Calculations on cubic silicon diarsenide with DFT-PBEsol yield a density of states within about 0.4 eV of the Fermi energy of 0.196 states/eV per atom.
Calculations on Ba9Te2Se in C2/m with AM05 yield a density of states within about 0.4 eV of the Fermi energy of 1.313 states/eV per atom.
Calculations on Cu<sub>2</sub>PtSc<sub>3</sub> in #10 with DFT (r2SCAN) yield a density of states within about 0.4 eV of the Fermi energy of 0.622 states/eV per atom and a highest Γ-point phonon frequency of the simulation cell of 252.5 cm^-1.
With AM05, we obtain for L11 AgPd a density of states within about 0.4 eV of the Fermi energy of 0.986 states/eV per atom.
Calculations on Zr<sub>5</sub>HfC<sub>3</sub>N<sub>3</sub> in #156 (with the lattice vectors of HfNb<sub>5</sub>C<sub>3</sub>N<sub>3</sub>) with hybrid DFT (HSE06) yield a density of states within about 0.4 eV of the Fermi energy of 0.172 states/eV per atom.
Calculations on Sr<sub>9</sub>Te<sub>2</sub>Se in #12 with DFT (r2SCAN) yield a density of states within about 0.4 eV of the Fermi energy of 0.815 states/eV per atom.
Calculations on Pt<sub>2</sub>RuZr<sub>3</sub> in #123 with rev-vdW-DF2 yield a density of states within about 0.4 eV of the Fermi energy of 0.791 states/eV per atom.
Calculations on Ti<sub>5</sub>WC<sub>3</sub>N<sub>3</sub> in #99 (with the lattice vectors of HfTi<sub>5</sub>C<sub>3</sub>N<sub>3</sub>) with DFT (r2SCAN) yield a density of states within about 0.4 eV of the Fermi energy of 0.331 states/eV per atom.
Calculations on W<sub>2</sub>TaN<sub>3</sub> in #155 with SOGGA yield a density of states within about 0.4 eV of the Fermi energy of 0.439 states/eV per atom, a Hill-averaged shear modulus G<sub>H</sub> of 209.9 GPa, a VRH-averaged elastic modulus E of 535.9 GPa, a highest Γ-point phonon frequency of the simulation cell of 565.3 cm^-1, an enthalpy of mixing ΔH<sub>mix</sub> from the P-6m2 end members WN and TaN of -4.333 meV/atom and a Hill-averaged Poisson ratio of 0.276.
With hybrid DFT (HSE06), we obtain for Cu<sub>2</sub>Ir<sub>2</sub>W<sub>3</sub>Mo in #21 a density of states within about 0.4 eV of the Fermi energy of 0.662 states/eV per atom, a highest Γ-point phonon frequency of the simulation cell of 236.7 cm^-1 and an enthalpy of mixing ΔH<sub>mix</sub> from the I4/mmm end members W<sub>2</sub>IrCu and Mo<sub>2</sub>IrCu of -5.093 meV/atom.
Calculations on titanium(IV) telluride (TiTe<sub>2</sub>) in #43 with DFT (LDA) yield a density of states within about 0.4 eV of the Fermi energy of 0.552 states/eV per atom.
Calculations on Cr<sub>4</sub>La<sub>2</sub>SiGe<sub>3</sub>C<sub>2</sub> in #107 with LDA+SOC yield a density of states within about 0.4 eV of the Fermi energy of 0.828 states/eV per atom, a largest local spin magnetic moment μ<sub>spin</sub> of 0.894 μB and a maximum magnitude of the site-projected orbital moment of 0.001 μB.
With hybrid DFT (HSE06), we obtain for ZnTi<sub>3</sub>C<sub>2</sub> in #194 a density of states within about 0.4 eV of the Fermi energy of 0.311 states/eV per atom.
With DFT (LDA), we obtain for In<sub>2</sub>IrSr in #63 a density of states within about 0.4 eV of the Fermi energy of 0.463 states/eV per atom.
With DFT-PBEsol, we obtain for copper(II) sulphide (CuS) in #186 (+1.2% (0001) biaxial strain) a density of states within about 0.4 eV of the Fermi energy of 0.772 states/eV per atom, an E<sub>strained</sub> − E<sub>unstrained</sub> of 1.865 meV/atom and an average in-plane stress (tensile positive) of 1.445 GPa.
With BLYP, we obtain for TiKF<sub>2</sub>Br<sub>2</sub> in #123 a density of states within about 0.4 eV of the Fermi energy of 0.429 states/eV per atom, a near-E<sub>F</sub> spin polarization of 96.14 % and a largest local spin magnetic moment μ<sub>spin</sub> of 0.907 μB.